First-principles data

Crystal, Theory, Remark, Result
gas-phase dissociation In(NMe2)3 → In(NMe2)2 + NMe2, ωB97M-V//ωB97X-D3(BJ), not checked against measurements, ΔE_diss(0 K) 2.37 eV
the reaction N2* → 2 N* on Al/Ir-terminated IrAl(110), harmonic transition-state theory on RPBE//rev-vdW-DF2, a much lower path may exist, "log10(k1/s⁻¹), forward step, T = 200 °C -23.0; log10(k1/s⁻¹), forward step, T = 300 °C -16.9; log10(k1/s⁻¹), forward step, T = 400 °C -12.6; log10 of the site-normalized backward rate constant in s⁻¹ at unit coverages, 300 °C -4.0; log10 of the reactive sticking coefficient at 300 °C -31.1"